Formula	Space group	System	Method	Result
BaSrCuAl	R3m	-	r2SCAN+rVV10	unscreened plasma energy of free electrons 2.78 eV; least unscreened plasma energy over polarisations 1.81 eV; lowest plasmon 8.38 eV; plasmonic quality −ε1/ε2 at 633 nm 1.2; sunlight absorbed by an opaque piece 35 %; daylight through a 10 nm film 53 %
EuCu2Si2	I4/mmm, no. 139	-	r2SCAN+U	mean spins with what they induce (Eu) 7.03 μB
C6H20N4Si	P-1	-	r2SCAN+rVV10	energy above hull 201 meV/atom; cohesive energy 3.93 eV/atom; density 1.13 g/cm³
Ti3PtC	Cmcm, no. 63	-	r2SCAN	formation energy -0.90 eV/atom
BiPuCl6	R-3	-	r2SCAN+rVV10 shifted to the HSE06 gap	onset of direct absorption at 1 per μm 3.78 eV; theoretical onset above band gap 0.50 eV; onset of direct absorption at 10 per μm 5.24 eV; direct absorption at 589 nm 0.00 per μm; efficiency of an ideal solar cell 0.5 μm thick by direct absorption 0.4 %
LaZr2Zn	P4mm, no. 99	-	r2SCAN	formation energy -0.06 eV/atom
Ta6CN	P-31c, no. 163	-	r2SCAN	mean interband ε2 from 800 to 2500 nm 39
InGeTaS5	P-1	-	r2SCAN	theoretical band gap 0.44 eV
NaLa2(CO3)3F	P-6m2, no. 187	-	r2SCAN shifted to the HSE06 gap	refractive index at long wavelengths 1.69; electronic permittivity 2.85; refractive index at 589 nm 1.70; birefringence at long wavelengths 0.155; birefringence at 589 nm 0.162; Abbe number 64
Sc2Ni7	P63/mmc	-	r2SCAN	mean Bader charge (Sc) 1.60 e; mean Bader charge (Ni) -0.46 e
W2Mo	Fmmm, no. 69	-	r2SCAN	states at the Fermi level per eV per atom of its element (W 5d) 0.33; states at the Fermi level per eV per atom of its element (Mo 4d) 0.42
GaAl2SnSe6	C2/c, no. 15	-	HSE06	theoretical least direct gap 0.62 eV; theoretical band gap with spin-orbit coupling 0.45 eV
Rb3Pm2SmO6	C2/m, no. 12	-	r2SCAN	electron effective mass 0.61 m_e
Ba2In2Sn7	C2/m	119Sn Mössbauer spectrum	r2SCAN	mean isomer shift against CaSnO3 or SnO2 2.39 mm/s
CaGa2VO6	C2/c, no. 15	-	r2SCAN+U	density 4.16 g/cm³
K2LiPdF6	I4/mmm, no. 139	-	r2SCAN shifted to the HSE06 gap	theoretical onset above band gap 0.61 eV; onset of direct absorption at 10 per μm 3.45 eV; direct absorption at 589 nm 0.00 per μm; efficiency of an ideal solar cell 0.5 μm thick by direct absorption 1.6 %